A neutral Sc-site vacancy in Ca<sub>2</sub>Sc<sub>2</sub>Sb<sub>2</sub>P [I4/mmm] (relative to the pure elements, supercell of 35 atoms) was studied in MACE-MPA-0 (machine-learned potential), where its formation energy equals 1.4 eV.
A neutral N vacancy in Zr4InN2 [Cmcm] (28-atom cell, from the pure elements) was studied in DFT-PBEsol (remark: doubtful: it relaxed to a cell whose proportions differ from the given one's by over 8%), where its formation energy equals 4.4 eV.
Within MACE-MPA-0 (machine-learned potential), a neutral Fe vacancy (site 1 of 2) in Fe6GaGe [P-6m2] (24-atom cell, from the pure elements) is found to have a formation energy of 1.0 eV.
A neutral Pt-site vacancy (next to 1 S and 5 Te) in a sheet of Pt<sub>2</sub>STe<sub>3</sub> (relative to the pure elements, supercell of 36 atoms) was studied in DFT-r2SCAN (remark: doubtful: the cell, or its vacuum, may be too small for this result), where its formation energy equals 2.8 eV.
Within DFT-r2SCAN, a neutral native O interstitial in Ca<sub>6</sub>GeO<sub>8</sub> [Fm-3m] (relative to the pure elements, supercell of 30 atoms) is found to have a formation energy of 0.5 eV.
A neutral Si vacancy in Pt2GeSi [P21/m] (32-atom cell, from the pure elements) was studied in DFT-PBEsol, where its formation energy equals 1.6 eV.
A neutral Ga-on-P antisite (site 2 of 2) in Ga4NP2As [Pm] (32-atom cell, from the pure elements) was studied in DFT-PBEsol (remark: doubtful: it includes the strain energy of another functional's geometry), where its formation energy equals 2.2 eV.
A neutral Zn-site vacancy (site 2 of 3) in MgAu<sub>6</sub>Zn<sub>5</sub> [C2/m] (relative to the pure elements, supercell of 24 atoms) was studied in PET-OMat-S (machine-learned potential), where its formation energy equals 0.5 eV.
Within DFT-HSE06, a neutral F interstitial in CsRbHgF6 [P3m1] (27-atom cell, from the pure elements) (remark: doubtful: it includes the strain energy of another functional's geometry) is found to have a formation energy of -0.7 eV.
A neutral S antisite on the Sn site in a sheet of NbSn<sub>2</sub>S<sub>6</sub> (relative to the pure elements, supercell of 27 atoms) was studied in MACE-MPA-0 (machine-learned potential), where its formation energy equals 2.4 eV.
Within DFT-HSE06, the neutral H interstitial in YB [Cmcm] (36-atom simulation cell, B-rich chemical potentials) (remark: doubtful: it includes the strain energy of another functional's geometry) is found to have a formation energy of -0.8 eV.
Within DFT-PBEsol, a neutral Mg-on-La antisite in MgLa2VO6 [R-3] (30-atom cell, from the pure elements) is found to have a formation energy of 3.1 eV.
The neutral Ar interstitial in SrYAgSe<sub>3</sub> [C2/m] (relative to the pure elements, supercell of 36 atoms) was studied in DFT-PBEsol, where its formation energy equals 2.0 eV.
Within BLYP, a neutral Y-site vacancy in YSc<sub>3</sub>Al<sub>2</sub>N<sub>6</sub> [P-3m1] (relative to the pure elements, supercell of 48 atoms) (remark: doubtful: it includes the strain energy of another functional's geometry) is found to have a formation energy of 6.1 eV.
Within PET-OMAD-S (machine-learned potential), a neutral Hf-site vacancy (15-fold site) in Hf<sub>3</sub>InN [Cmcm] (relative to the pure elements, supercell of 30 atoms) is found to have a formation energy of 2.7 eV.
A neutral P-site vacancy (next to 2 Al and 2 In) in In<sub>2</sub>AlP<sub>3</sub> [C222<sub>1</sub>] (relative to the pure elements, supercell of 24 atoms) was studied in DFT-r2SCAN, where its formation energy equals 3.5 eV.